Calculated properties

CaGa2S2Te2 (C2) by r²SCAN+D3(BJ)-ATM (remark: without LO-TO splitting) => highest optical phonon frequency at Γ 358 cm-1
In2Si2S3O3 (P1), +2% uniaxial strain along [001], other dimensions held by DFT (PBEsol) (remark: without LO-TO splitting) => highest optical phonon frequency at Γ 843 cm-1
Rb3Cl2Br (P-3m1) by SevenNet-0+D3(BJ) (machine-learned potential) => arithmetic mean of the Voigt and Reuss shear moduli 8.53 GPa, modulus of elasticity (Hill average) 21.29 GPa, single-crystal elastic constant C11 23.03 GPa, single-crystal elastic constant C12 6.53 GPa, single-crystal elastic constant C13 11.08 GPa, single-crystal elastic constant C33 24.52 GPa
Ti3Pb (P63/mmc) by optB88-vdW => volume 18.6 Å^3/atom